Computed values

* SiO2(101) surface (α-cristobalite) bearing 4.9 OH/nm² as single silanols, reaction O-HfI3* + NH3 → O-HfI2(NH2)* + HI (co-reactant's ligand exchange; following O-H* + HfI4 → O-HfI3* + HI; the grafted Hf is bonded to one O and one OH of the surface), lateral cell area of 1.63 nm²: r2SCAN+rVV10 ZPE contribution to the surface reaction barrier Ea, referenced to the adsorbed reactant -0.29 eV, zero-point vibrational contribution to the energy of the activated complex, relative to the separated reactants -0.16 eV, change in the pre-reaction adsorption energy on including ZPE 0.13 eV, difference in zero-point energy between the separated products and the separated reactants (products minus reactants) -0.11 eV
* amorphous sp² network of BN, one Ne atom, at the bottleneck of one simulation cell, within a ring of 7 B and 7 N, centered 1.63 Å from the nearest atom of the unperturbed glass, shortest contact Ne···N 2.33 Å: rev-vdW-DF2 on r2SCAN+rVV10 geometries (remark: not checked against measurements; the glass is a bond-switching model; bonds of the glass change) permeation energy barrier ΔE_perm (top of the easiest pathway through the glass, with the free gas as zero) 1.53 eV, diffusion barrier (highest point on the lowest-barrier path through the glass, relative to the lowest-energy site) 1.66 eV
* Mo cluster of 4 atoms on θ-TaN(0001) with the next N layer fully replaced by NH, adsorbed without reacting with the surface: RPBE (remark: the same calculation in r2SCAN+rVV10 missed its lab check; rests on an intact structure that is metastable against reacting with the surface; an idealized termination) energy of the heaped or upright form less the flat-lying form -2.83 eV
* first intermediate in the aqueous cleavage of the Si-N bond of Si(CH3)(NH2)2-NHSiH3 (a cluster model of SiCN) by F⁻, 3 further explicit waters, etchant at 1 mol/L, associative path; at this point: adduct: B3LYP-D4/C-PCM distance between the central Si and the leaving N 1.759 Å, Si–F bond distance (new bond) 1.931 Å, new bond–leaving group bond angle 83 °
* rutile GeO2, titanium-for-germanium substitution, M_tot = 0 μ_B at q = 0, M_tot = 1 μ_B at q = -1: DFT (r2SCAN) (remark: one charge would lose its carrier to a band; this method missed its lab check) ε(-/0) − Ev 2.95 eV, Ec − ε(-/0) -0.44 eV
* initially bare W(110), after adsorbing 7.1 H per nm², reaction H(g) → H(surface), 0.85 nm² cell: rev-vdW-DF2//r2SCAN+rVV10 (remark: r2SCAN+rVV10 missed its lab check) ΔEr averaged over coverage from 0 to this value -3.15 eV
* the aqueous oxidation of the Si-Ge bond of SiH2(GeH3)-GeH3 (a cluster model of SiGe) by peracetic acid with HF, 3 further explicit waters, etchant at 1 mol/L, its parts already together, one-step oxidation: PBE0-D3(BJ)/SMD//B3LYP-D4 (remark: this method missed its lab check; ωB97M-V's barriers for Ge and SiGe are far above those from measured etch rates) effective activation Gibbs energy at 25 °C (maximum rise above the lowest preceding minimum, reactants included) 106.4 kJ mol⁻¹, log10 of the Eyring rate constant per bond (s⁻¹) at 25 °C and 1 M preassociated etchant -5.8
* C on Si's site near the interface of SiO2 on the polar faces of 4H-SiC, 0.8 Å into the 4H-SiC from interface 1, the Si face, (0001), of 4H-SiC against SiO2: HISS (remark: one site in one model; a metastable level in HSE06; the same calculation in HSE06 missed its lab check) 0/-1 CTL referenced to the 4H-SiC VBM 3.42 eV, -1/-2 CTL referenced to the 4H-SiC VBM 3.49 eV
* CF4 on 2×1-reconstructed Si0.5Ge0.5(100) with both atoms of each dimer capped by one Cl, not dissociated, surface concentration 0.82E14 cm-2: r2SCAN+rVV10 (remark: one random arrangement of the alloy) net atoms-in-molecules (Bader) charge on the adsorbate -0.01 e, ΔE_vac on adsorption -0.01 eV
* 2H-WS2, chromium-for-tungsten substitution: r2SCAN+rVV10 with HSE06 band edges (remark: unreliable, as a larger cell changes the relaxation energy greatly; this method missed its lab check on levels) avg. phonon energy (h⁺ capture at q = -1) 28 meV
* (111) surface of cubic (fluorite, Fm-3m) CeO2, with water at a chemical potential of -1.0 eV from a free molecule's energy at 0 K, lowest termination found: r2SCAN+rVV10 (remark: not checked against measurements) surface energy 1.06 J/m², water coverage 0 H2O per nm²
* isolated system of one neutral cesium atom and one neutral lanthanum atom, zero of energy at infinitely separated atoms, lowest electronic state obtained: scalar-relativistic CCSD(T) (remark: not checked against measurements) interaction energy at a separation of 2.6 Å 1.355 eV, interaction energy at a separation of 3 Å 0.021 eV, interaction energy at a separation of 3.25 Å -0.259 eV